DFT results

HISS run on tetragonal Fe2Co [I4/mmm, tetragonal] finished: DOS near E_F (about ±0.2 eV) = 0.242 states/eV per atom, spin polarization around the Fermi energy = -11.65 %, max. atomic spin moment m_s = 3.291 Bohr magnetons
HSE12s+SOC run on hexagonal Hf2S [P6_3/mmc, hexagonal] (remark: doubtful) finished: DOS near E_F (about ±0.2 eV) = 0.363 states/eV per atom
r2SCAN+SOC run on WTi5N3 [P3m1] finished: DOS near E_F (about ±0.2 eV) = 0.686 states/eV per atom
PBEsol run on trigonal CaIn2Sn2 [P-3m1, trigonal], at the lattice parameters of CaIn2Ge2 finished: DOS near E_F (about ±0.2 eV) = 0.176 states/eV per atom, intraband plasma frequency ω_p (isotropic average) = 3.342 eV, Drude plasma frequency for light polarized in the basal plane = 3.680 eV, c-axis unscreened plasma energy = 2.537 eV, mean ρ_0 × λ over crystal directions = 36.47 10⁻¹⁶ Ω m², bulk resistivity × MFP, basal plane = 30.60 10⁻¹⁶ Ω m²
r2SCAN run on tetragonal Sc2ZrN3 [I4/mmm, tetragonal] finished: DOS near E_F (about ±0.2 eV) = 0.176 states/eV per atom
r2SCAN+rVV10 run on SrCr2C2 [I4/mmm] finished: DOS near E_F (about ±0.2 eV) = 0.510 states/eV per atom, spin polarization around the Fermi energy = 26.68 %, max. atomic spin moment m_s = 1.760 Bohr magnetons
r2SCAN+SOC run on tetragonal CaCuPtSi2 [I-4m2, tetragonal], under biaxial strain of +1.2% in the (001) plane finished: DOS near E_F (about ±0.2 eV) = 0.411 states/eV per atom, strain energy E_s = 2.453 meV atom⁻¹, average in-plane stress (tensile positive) = 1.961 GPa
r2SCAN+rVV10+SOC run on tetragonal LaPt2Ge2 [I4/mmm, tetragonal] finished: DOS near E_F (about ±0.2 eV) = 0.566 states/eV per atom